Simulation summary

At the HSE06 hybrid DFT level, KSrHfNbO6 (F-43m) shows a formation enthalpy of -3.1 eV per atom.